First-principles data

[r²SCAN] amorphous-phase InGaZnO4, O atom (bonded to 1 In and 2 Ga; 3.29 Å from the defect) at interstitial H (charge +1; as a hydroxyl; nearest metals Zn at 2.2 Å, Ga at 2.4 Å, In at 2.7 Å, Ga at 2.8 Å and In at 2.9 Å) (remark: such values missed their lab check; a learned potential made the glass): electric quadrupole coupling constant C_Q of the O-17 nucleus = 5.39 MHz, quadrupolar asymmetry parameter ηQ = 0.50